Task: estimate the DD-RSH-CAM result for Si-site Ir in gamma-magnesium orthosilicate (1 out of 4) (remark: doubtful).
Answer: computed widest gap near the Fermi level 4.305 eV
In the lab, undoped Mg2SiO4 (forsterite, Pnma) shows a band gap of 8.8 eV.

Q: What does WC give for S substituting for N in Ga2NAs [R3m] (1 in 7)?
A: The density of states within about 0.4 eV of the Fermi level is 0.127 states/eV per atom.

Q: What does DFT-PBEsol give for the (110) face of As2 Co2 Ni3 [Ibam, no. 72] (slab thickness = 10.0 Å)?
A: The computed band gap is 0.00 eV.

Task: estimate the DFT-PBEsol result for the (11-20) face of WB2 (tungsten diboride) [R-3m, no. 166] (slab thickness = 6.0 Å).
Answer: density of states within about 0.2 eV of the Fermi level 0.395 states/eV per atom